At the HSE06-D3(BJ)//r²SCAN+rVV10 with a ωB97M-V cluster correction level, the etch step (*O)3Si(OH) + H2O(g) + H2O(g) → (*O)2Si(OH)2 + *OH + H2O(g) (H2O breaking the Si-O back bond, with a second H2O as the proton's relay) on α-quartz SiO2(10-10) with 7.6 vicinal silanols per nm² (1.31 nm² cell) (remark: not checked against measurements; a better way to the gas may need less) shows an energy required to desorb the volatile reaction product of 0.73 eV.